DFT results

r2SCAN predicts that hexagonal AgCuV2O4 [P-6m2] (remark: doubtful) has a wavenumber of the lowest-lying optical phonon at the Brillouin zone centre (negative if imaginary) of -142.6 cm⁻¹.
r2SCAN predicts that lanthanum ditelluride (LaTe$_{2}$) [C2/m, No. 12] (uniaxially strained by -0.75% along [100]) has a wavenumber of the lowest-lying optical phonon at the Brillouin zone centre (negative if imaginary) of 42.49 cm⁻¹.
r2SCAN gives ordered In$_{0.25}$Al$_{0.75}$P [Pmm2, No. 25] a wavenumber of the lowest-lying optical phonon at the Brillouin zone centre (negative if imaginary) of 85.17 cm⁻¹, an isotropic average of the lattice thermal conductivity tensor at 300 K of 32.12 W/(m·K) and a directionally averaged lattice thermal conductivity at 300 K without isotope scattering of 32.17 W/(m·K).
PBEsol predicts that Rb$_{2}$Ca$_{2}$SbBi [P4mm, No. 99] (uniaxially strained by +3% along [100]) has a wavenumber of the lowest-lying optical phonon at the Brillouin zone centre (negative if imaginary) of 39.21 cm⁻¹.